According to GFN1-xTB (tight binding), beta-Sn (+1% uniaxial deformation along [100]) (remark: doubtful) has a strain-induced change in total energy of -122.7 meV/atom and a σ (uniaxial, tension positive) of -11.55 GPa.
At the r2SCAN level, Mg2ZnCdTe4 (Pm) ((001) in-plane biaxial strain of -2.4%) shows a strain-induced change in total energy of 7.755 meV/atom and an average in-plane stress (tensile positive) of -1.589 GPa.
At the r2SCAN level, BaCdPt2O6 (Amm2) (remark: doubtful) shows a hole effective mass (harmonic mean over directions) of 2.255 m0.
According to HSE06, NbRh (P2/m) (P = 12 GPa) has a density of states within about 0.2 eV of the Fermi energy of 0.758 states/eV per atom.
According to PET-MAD-S 1.6 (machine-learned potential), RbLi2CuSe2 (I4mm) has a min. optical phonon freq. at Γ (imag. as negative) of 26.62 cm-1.
According to r2SCAN, In2SiGeO7 (Imma) has a formation energy of -2.12 eV/atom.
At the r2SCAN level, Na2CdTe2 (P3m1) shows an electron effective mass m* of 0.13 m0.
According to HSE06, VS (Cm) (remark: doubtful: a missing or small moment may come from starting with too little spin, or none) has a density of states within about 0.2 eV of the Fermi energy of 0.184 states/eV per atom and a ⟨vF⟩ of 2.172 10⁵ m/s.
At the MACE-MPA-0 (machine-learned potential) level, MgLu3O (Pm-3m) shows an incompressibility of 81 GPa.
At the rev-vdW-DF2 level, CaLaAsS (R3m) (remark: doubtful: it includes the strain energy of another functional's geometry) shows a formation energy of -1.88 eV/atom.
At the HSE06+D3(BJ) level, Bi3SbSe2Te4 (R3m) shows a min. optical phonon freq. at Γ (imag. as negative) of 21.61 cm-1.
According to HSE06, Sc2Zn (Cmcm) has a computed VBM–CBM gap of 0.00 eV.
According to PET-OMAD-S (machine-learned potential), LuMoO4Br (P-1) (-0.8% uniaxial deformation along [001]) has a volume per atom of 17.4 Å^3/atom.
According to PBEsol+D3(BJ), CsLi2P (R-3m) has a volume per atom of 23.4 Å^3/atom.
At the r2SCAN level, ordered Hf0.5Zr0.5Mo (P4/mmm) shows a density of states within about 0.2 eV of the Fermi energy of 1.624 states/eV per atom, a ⟨vF⟩ of 4.110 10⁵ m/s, a Drude ħω_p (rms average over x, y and z) of 7.794 eV, an unscreened plasma energy in the basal plane of 7.715 eV, an intraband plasma frequency ωp (E ∥ c) of 7.949 eV and a product of resistivity and electron mean free path, averaged over directions of 4.422 10⁻¹⁶ Ω m².
At the r2SCAN+D3(BJ)-ATM level, Bi4O7 (P-1) (remark: without LO-TO splitting) shows a highest Γ-point phonon frequency of 656 cm-1.
According to r2SCAN, Pt3Zn5 (Cmmm) has a volume per atom of 14.1 Å^3/atom.
At the HSE06 level, Mg2TiAl (P4/mmm) shows a computed VBM–CBM gap of 0.00 eV.
According to HISS+SOC, Ba2AuIn3 (Cm) has a computed VBM–CBM gap of 0.00 eV.
At the PBEsol level, Zn3IrAu2 (P4/mmm) (remark: without LO-TO splitting) shows a highest Γ-point phonon frequency of 207 cm-1.
At the PBE0 level, Ga2Al2P3Sb (R3m) shows a computed VBM–CBM gap of 1.22 eV.
At the PBEsol level, In4GaAl3Sb8 (P-4m2) shows a min. optical phonon freq. at Γ (imag. as negative) of 27.61 cm-1, an average lattice thermal conductivity at 300 K of 10.58 W/(m·K), a lattice thermal conductivity perpendicular to the c axis at 300 K of 11.84 W/(m·K), a c-axis lattice thermal conductivity at 300 K of 8.059 W/(m·K) and a lattice thermal conductivity (κxx + κyy + κzz)/3 at 300 K with one isotope per element of 10.65 W/(m·K).
At the PET-OMat-S (machine-learned potential) level, Ga4AlN2As3 (R3m) (+0.5% biaxial strain in the (0001) plane) (remark: without LO-TO splitting) shows a highest Γ-point phonon frequency of 662 cm-1.
At the PBEsol level, InSb2O4Br (P4/mmm) shows a n(193 nm) of 1.398, an optical extinction coefficient at a wavelength of 193 nm of 1.900 and an orientationally averaged refractive index in the long-wavelength limit of 2.595.
According to PET-OMat-S (machine-learned potential), CrMoCo8 (P4/m) has an incompressibility of 161 GPa.
According to PET-OMAD-S (machine-learned potential), chalcopyrite CuGaSe2 (P = 2 GPa) has a C44 of 38.47 GPa, a Poisson's ratio (Voigt–Reuss–Hill average) of 0.343, a polycrystalline longitudinal sound velocity of 4.422 km s⁻¹, an isotropic aggregate VS of 2.163 km s⁻¹ and a θD from the mean sound velocity of 262.6 K. Experiment gives CuGaSe2 (chalcopyrite, I-42d) at ambient pressure a Debye temperature of 262 K (low-temperature limit, T to 0 K).
According to PBEsol, LaScNi2Sn2 (P-3m1) has a C33 of 135.2 GPa, a C44 of 49.57 GPa, a Drude ħω_p (rms average over x, y and z) of 3.551 eV, an unscreened plasma energy in the basal plane of 3.641 eV, an intraband plasma frequency ωp (E ∥ c) of 3.364 eV and a product of resistivity and electron mean free path, averaged over directions of 18.94 10⁻¹⁶ Ω m².
According to HISS, YTi2Al6 (P6/mmm) has a volume per atom of 17.3 Å^3/atom.
According to GW (G0W0 from PBEsol), YSc2InN4 (I4/mmm) (+1% uniaxial strain along [110]) has a computed smallest valence-to-conduction band gap at the same k-point of 1.657 eV.
According to HSE06, Nb2TiMo (Fm-3m) has a density of states within about 0.2 eV of the Fermi energy of 1.227 states/eV per atom and a ⟨vF⟩ of 5.241 10⁵ m/s.
According to PET-MAD-S 1.6 (machine-learned potential), CdAlPSe (R3m) has a formation energy of -0.70 eV/atom.
At the HSE06+D3(BJ) level, Hg2PI2 (P-1) (remark: without LO-TO splitting) shows a highest Γ-point phonon frequency of 450 cm-1.